[harmonic transition-state theory on r2SCAN+rVV10//rev-vdW-DF2] the reaction CH3CH(CH2)NC(CH3)NCH(CH3)CH3* → CH3CH(CH3)NC(CH3)N* + CH3CHCH2* on Al/Ni-terminated NiAl(110) (remark: the same calculation in rev-vdW-DF2 missed its lab check on barriers): log₁₀ of the forward rate constant kf (s⁻¹) at 200 °C = 5.4, log₁₀ of the forward rate constant kf (s⁻¹) at 300 °C = 6.8, log₁₀ of the forward rate constant kf (s⁻¹) at 400 °C = 7.8, log10 of the reverse rate coefficient in s⁻¹ per surface site at 300 °C, for unit coverages of the reacting species = 2.1
[harmonic transition-state theory on RPBE//rev-vdW-DF2] *CH3NC(CH2)N → *CH2CN + *CH3N on the Al-terminated (100) facet of RuAl: log₁₀ of the forward rate constant kf (s⁻¹) at 200 °C = 1.8, log₁₀ of the forward rate constant kf (s⁻¹) at 300 °C = 3.9, log₁₀ of the forward rate constant kf (s⁻¹) at 400 °C = 5.4, log10 of the reverse rate coefficient in s⁻¹ per surface site at 300 °C, for unit coverages of the reacting species = 10.9
[harmonic transition-state theory on optB88-vdW//rev-vdW-DF2] elementary step Pt(CO)2* → Pt(CO)* + CO* on Si-terminated PtSi(011) (b < a < c setting) (remark: the same calculation in rev-vdW-DF2 missed its lab check on barriers): log₁₀ of the forward rate constant kf (s⁻¹) at 200 °C = 6.0, log₁₀ of the forward rate constant kf (s⁻¹) at 300 °C = 7.1, log₁₀ of the forward rate constant kf (s⁻¹) at 400 °C = 7.9, log10 of the reverse rate coefficient in s⁻¹ per surface site at 300 °C, for unit coverages of the reacting species = 9.6
[harmonic transition-state theory on r2SCAN+rVV10//rev-vdW-DF2] elementary step Si3H8* → SiH3SiHSiH3* + H* at the Co/Si-terminated (100) surface of CoSi (remark: the same calculation in rev-vdW-DF2 missed its lab check on barriers; an adsorbate has partly split; it probably has a faster way to split; no saddle was found on the path; the slab's lower magnetic state isn't used): log₁₀ of the forward rate constant kf (s⁻¹) at 200 °C = 10.8, log₁₀ of the forward rate constant kf (s⁻¹) at 300 °C = 11.4, log₁₀ of the forward rate constant kf (s⁻¹) at 400 °C = 11.8
[harmonic transition-state theory on RPBE//rev-vdW-DF2] cyclo[C(CH2)CCHCHCH]* → cyclo[C(CH2)CCCHCH]* + H* on the Sc/Si-terminated ScSi(010) surface (axes c < a < b): log₁₀ of the forward rate constant kf (s⁻¹) at 200 °C = -2.9, log₁₀ of the forward rate constant kf (s⁻¹) at 300 °C = -0.1, log₁₀ of the forward rate constant kf (s⁻¹) at 400 °C = 1.9, log10 of the reverse rate coefficient in s⁻¹ per surface site at 300 °C, for unit coverages of the reacting species = 2.3
[harmonic transition-state theory on RPBE//rev-vdW-DF2] CH3NH* → CH3N* + H* on the Si-terminated tetragonal WSi2(112) surface (remark: the surface itself rearranges): log₁₀ of the forward rate constant kf (s⁻¹) at 200 °C = -6.6, log₁₀ of the forward rate constant kf (s⁻¹) at 300 °C = -3.4, log₁₀ of the forward rate constant kf (s⁻¹) at 400 °C = -1.1, log10 of the reverse rate coefficient in s⁻¹ per surface site at 300 °C, for unit coverages of the reacting species = -1.0
[harmonic transition-state theory on RPBE//rev-vdW-DF2] CH3CH2CH3* → CH3CH2CH2* + H* on Rh(111) (remark: the reactant is unbound in this method, so this means little): log₁₀ of the forward rate constant kf (s⁻¹) at 200 °C = 4.5, log₁₀ of the forward rate constant kf (s⁻¹) at 300 °C = 5.9, log₁₀ of the forward rate constant kf (s⁻¹) at 400 °C = 6.9
[harmonic transition-state theory on optB88-vdW//rev-vdW-DF2] loss of one H atom from adsorbed CH3C(C)CH3 to the surface, forming CH3C(C)CH2* and H*, on Si-terminated TaSi2(10-12) (remark: the same calculation in rev-vdW-DF2 missed its lab check on barriers): log₁₀ of the forward rate constant kf (s⁻¹) at 200 °C = 6.4, log₁₀ of the forward rate constant kf (s⁻¹) at 300 °C = 7.7, log₁₀ of the forward rate constant kf (s⁻¹) at 400 °C = 8.6
[harmonic transition-state theory on RPBE//rev-vdW-DF2] reaction PhEt* + O* → cyclo[C(CHCH3)CHCHCHCHCH]* + OH* on Mo(110), PhEt: ethylbenzene: base-10 logarithm of the per-site forward rate constant in s⁻¹ at 200 °C and unit coverages = -2.6, base-10 logarithm of the per-site forward rate constant in s⁻¹ at 300 °C and unit coverages = 0.0, base-10 logarithm of the per-site forward rate constant in s⁻¹ at 400 °C and unit coverages = 1.8, log10 of the reverse rate coefficient in s⁻¹ per surface site at 300 °C, for unit coverages of the reacting species = 7.5
[harmonic transition-state theory on RPBE//rev-vdW-DF2] fragmentation Ta(HF)(NH)(a) → Ta(NH)(a) + HF(a) on (10-11)-oriented ε-TaN with nitrogen termination (remark: the barrier may be far too high, as the path may not begin at the reactant's lowest pose; only an estimate, as no saddle converged; a reactant or product has no intact minimum; further bonds break past the saddle): log₁₀ of the forward rate constant kf (s⁻¹) at 200 °C = 8.6, log₁₀ of the forward rate constant kf (s⁻¹) at 300 °C = 9.5, log₁₀ of the forward rate constant kf (s⁻¹) at 400 °C = 10.2
[harmonic transition-state theory on r2SCAN+rVV10//rev-vdW-DF2] reaction Ni(CH2CHCH2)(Cp)* → Ni(CH2CHCH2)* + (Cp)* on Ni/Si-terminated NiSi(111) precovered with 2.6 Si per nm², in-plane cell area 1.16 nm² (remark: the same calculation in rev-vdW-DF2 missed its lab check on clean surfaces' barriers; DFT didn't follow the whole path; may be too fast, as any rise to the separated fragments isn't counted): log₁₀ of the forward rate constant kf (s⁻¹) at 200 °C = 3.3, log₁₀ of the forward rate constant kf (s⁻¹) at 300 °C = 5.0, log₁₀ of the forward rate constant kf (s⁻¹) at 400 °C = 6.3, log10 γ at 300 °C, γ = reaction probability per gas-surface collision = 0.0
[harmonic transition-state theory on RPBE//rev-vdW-DF2] reaction Rh(Me-amd)(CO)2* → Rh(CO)2* + Me-amd* on Al/Rh-terminated RhAl(110), Me-amd: N,N'-dimethylacetamidinate: log₁₀ of the forward rate constant kf (s⁻¹) at 200 °C = 12.8, log₁₀ of the forward rate constant kf (s⁻¹) at 300 °C = 12.8, log₁₀ of the forward rate constant kf (s⁻¹) at 400 °C = 12.8, log10 of the reverse rate coefficient in s⁻¹ per surface site at 300 °C, for unit coverages of the reacting species = 4.9, log10 γ at 300 °C, γ = reaction probability per gas-surface collision = 0.0
[harmonic transition-state theory on rev-vdW-DF2] the reaction Sc(CH3CH(CH2)CH3)Br2* → Sc(CH3C(CH2)CH3)Br2* + H* on Al/Sc-terminated Al3Sc(111) (remark: this method missed its lab check on barriers; the barrier may be too low, as DFT didn't follow the whole path): log₁₀ of the forward rate constant kf (s⁻¹) at 200 °C = 8.2, log₁₀ of the forward rate constant kf (s⁻¹) at 300 °C = 9.1, log₁₀ of the forward rate constant kf (s⁻¹) at 400 °C = 9.7, log10 of the reverse rate coefficient in s⁻¹ per surface site at 300 °C, for unit coverages of the reacting species = 7.0
[harmonic transition-state theory on rev-vdW-DF2] the reaction SiCl3OH* → SiCl3* + OH* on Si-terminated Mo3Si(110) (remark: this method missed its lab check on barriers; the barrier may be too low, as DFT didn't follow the whole path; DFT didn't follow the whole path): log₁₀ of the forward rate constant kf (s⁻¹) at 200 °C = 9.1, log₁₀ of the forward rate constant kf (s⁻¹) at 300 °C = 9.5, log₁₀ of the forward rate constant kf (s⁻¹) at 400 °C = 9.9, log10 of the reverse rate coefficient in s⁻¹ per surface site at 300 °C, for unit coverages of the reacting species = 3.4, log10 γ at 300 °C, γ = reaction probability per gas-surface collision = -2.8
[harmonic transition-state theory on RPBE//rev-vdW-DF2] reaction Al(CH3CH(CH2)CH3)(dmap)* → Al(CH3CH(CH2)CH3)* + dmap* on Al-terminated θ-CuAl2(001), dmap: 1-dimethylamino-2-propoxide (remark: DFT didn't follow the whole path): log₁₀ of the forward rate constant kf (s⁻¹) at 200 °C = 3.4, log₁₀ of the forward rate constant kf (s⁻¹) at 300 °C = 5.1, log₁₀ of the forward rate constant kf (s⁻¹) at 400 °C = 6.3, log10 of the reverse rate coefficient in s⁻¹ per surface site at 300 °C, for unit coverages of the reacting species = 6.3
[harmonic transition-state theory on RPBE//rev-vdW-DF2] loss of one Br atom from adsorbed SiBr3 to the surface, forming SiBr2* and Br*, on Si-terminated NbSi2(10-12) (remark: no saddle was found on the path): log₁₀ of the forward rate constant kf (s⁻¹) at 200 °C = 11.6, log₁₀ of the forward rate constant kf (s⁻¹) at 300 °C = 12.0, log₁₀ of the forward rate constant kf (s⁻¹) at 400 °C = 12.2, log10 of the reverse rate coefficient in s⁻¹ per surface site at 300 °C, for unit coverages of the reacting species = 8.8